First-principles data

crystal & system & theory & remark & result \\
\hline
PhEt overlayer on Ru(10-15) & 1.35 nm² cell, PhEt: ethylbenzene & RPBE//rev-vdW-DF2 & not checked against measurements & integral adsorption energy per adsorbate at 0.7 nm⁻² (negative if bound) -0.87 eV; integral adsorption energy per adsorbate at 1.5 nm⁻² (negative if bound) -0.69 eV; integral adsorption energy per adsorbate at 2.2 nm⁻² (negative if bound) -0.20 eV; integral adsorption energy per adsorbate at 3.0 nm⁻² (negative if bound) 0.15 eV \\
amorphous InGaZnO4 & O atom (bonded to 1 In and 3 Ga at 1.87 to 2.38 Å), defect-free, quenched sample 5 & DFT-r2SCAN & such values missed their lab check; a learned potential made the glass & NQCC C_Q for ¹⁷O 2.58 MHz; η (EFG) 0.57 \\
N3≡Ga• dangling bond near the Al₂O₃/Al₀.₂₅Ga₀.₇₅N(0001) interface & 0.9 Å into the Al0.25Ga0.75N from interface 1, the Ga face, (0001), of Al0.25Ga0.75N against Al2O3, total charge 0, reaction: Ga• + H2O → Ga-OH + H & RPBE + transition-state theory with a kT/h prefactor & one path at one site in one model; the released atom ends up bonded, not free; not checked against measurements & log10 of the ZPE-corrected reverse rate constant in s⁻¹ at 125 °C 8.3; log10 of the ZPE-corrected reverse rate constant in s⁻¹ at 400 °C 10.4 \\
the gas-phase dissociative electron attachment e⁻ + Mo(C2H4)(CO)2 → Mo(CO)2⁻ + C2H4 & - & B2GP-PLYP-D3(BJ)//ωB97X-D3(BJ) & not checked against measurements & Eth (thermochemical, 0 K) 0.75 eV \\
gas-phase reaction TeF2 → TeF + F & - & a collision-limit estimate on r2SCAN-D4//PBE0-D3(BJ) & not checked against measurements; spin-orbit coupling is treated only roughly & common logarithm of an upper bound on the high-pressure-limit rate constant in s⁻¹ at 200 °C -23.4; common logarithm of an upper bound on the high-pressure-limit rate constant in s⁻¹ at 300 °C -16.5; common logarithm of an upper bound on the high-pressure-limit rate constant in s⁻¹ at 400 °C -11.7 \\
the gas-phase reaction CaMe2 → CaMe + Me & - & a collision-limit estimate on CCSD(T)//PBE0-D3(BJ) & not checked against measurements & common logarithm of an upper bound on the high-pressure-limit rate constant in s⁻¹ at 200 °C -6.8; common logarithm of an upper bound on the high-pressure-limit rate constant in s⁻¹ at 300 °C -2.7; common logarithm of an upper bound on the high-pressure-limit rate constant in s⁻¹ at 400 °C 0.1 \\
interstitial O in amorphous In-Ga-Zn oxide (In:Ga:Zn = 1:1:4) & charge -2, as an oxide ion, with O bonded to Ga at 1.86 Å, Zn at 1.92 Å, Zn at 1.95 Å & DFT-r2SCAN & a learned potential made the glass & harmonic frequency of the defect's highest localized mode with the host clamped 628 cm⁻¹; net atomic charge of that O from Bader analysis -1.30 e \\
amorphous SiOCN with 11 at.% H (Si₄₀O₄₀N₁₈C₁₀H₁₄ model) & one Ne atom, at the limiting constriction of one cell, ringed by 9 Si, 6 N and 3 O atoms, centre 1.61 Å from the nearest atom of the unperturbed matrix, nearest contact Ne–H at 1.99 Å, in the transition state & r2SCAN+rVV10 & the glass is a bond-switching model & harmonic vibrational frequency of the guest's highest mode with the glass atoms frozen 240 cm⁻¹; 2nd highest harmonic vibrational wavenumber of the guest in the rigid glass 140 cm⁻¹ \\